Calculated properties

SrLaF5 (C2/c)
functional: DFT (r2SCAN)
energy of formation: -4.36 eV/atom

Hf4ZrS6Se4 (P3m1)
functional: r²SCAN+D3(BJ)
calculated widest gap near the Fermi level: 0.878 eV
calculated gap between filled and empty levels: 0.878 eV

BiTl2ScSe4 (P2/m, No. 10), neutral bismuth on the thallium site (site 1 of 2), 32-atom supercell
functional: DFT (r2SCAN)
net spin moment of the cell: 0.000 μB
largest spin moment on one atom: 0.000 μB

lanthanum titanium trioxide(001) surface (C2/m, No. 12), thickness t = 11.7 Å
functional: hybrid DFT (HSE06)
ionization energy: 2.72 eV

Ni4CrZr (F-43m, No. 216)
functional: vdW-DF-cx
remark: not the ground state
density of states within about 0.4 eV of the Fermi level: 1.036 states/eV per atom
spin polarisation near the Fermi level: 12.10 %
largest spin moment on one atom: 3.164 μB

Cs4AsI (R-3m, No. 166), germanium dopant on an arsenic site, 1 of 4 replaced
functional: DFT (r2SCAN)
calculated gap between filled and empty levels: 0.000 eV

Bi2S3O12 (C2/c), Sb substituting for Bi, 1 in 4
functional: PBEsol0
remark: doubtful: the cell isn't fully relaxed
calculated widest gap near the Fermi level: 6.512 eV
calculated gap between filled and empty levels: 6.512 eV

Zn6S5Te (R3, No. 146), selenium dopant on a sulfur site (site 3 of 3), 1 of 20 replaced
functional: DFT (r2SCAN)
substitution energy: 0.34 eV